{"compound": "Rh2AgCu3", "space_group": "P4/mmm", "method": "HSE06", "net magnetic moment μ [μB per atom]": 0.4}
{"compound": "NbMnAs", "space_group": "P-62m", "method": "HSE06", "remark": "not the ground state", "net magnetic moment μ [μB per atom]": 1.2}
{"compound": "PdNi2", "space_group": "C2/m", "system": "lattice fixed to that of CoNi2", "method": "r2SCAN", "net magnetic moment μ [μB per atom]": 0.6}
{"compound": "FeCoNi14", "space_group": "Amm2", "method": "r²SCAN+rVV10", "net magnetic moment μ [μB per atom]": 1.0}
{"compound": "NbFeIrNi", "space_group": "Pmmm", "system": "120° spin spiral", "method": "LDA", "net magnetic moment μ [μB per atom]": 0.0}
{"compound": "Mn3PdNi4", "space_group": "Pmm2", "method": "r2SCAN", "remark": "not the ground state", "net magnetic moment μ [μB per atom]": 1.8}
{"compound": "Rh5Fe", "space_group": "P4/mmm", "method": "r2SCAN", "remark": "not the ground state", "net magnetic moment μ [μB per atom]": 0.5}
{"compound": "MnB2 (manganese diboride)", "space_group": "P6/mmm", "method": "SOGGA11", "net magnetic moment μ [μB per atom]": 0.0, "experiment": "saturation moment per atom 0.19 μB (per Mn atom, corrected for Mn3B4 impurity)"}